DFT results

formula; case; method; remark; longest Mo-O bond length within the adsorbate [Å]
MoO2Br2 adsorbed on Si-terminated Mo3Si(110) precovered with 7.4 CH3 per nm²; 1.35 nm² cell; rev-vdW-DF2; "the surface itself rearranges; the layer rearranges into a higher form than its reference, and a lower one may exist; the layer has a lower arrangement that the search missed"; 2.08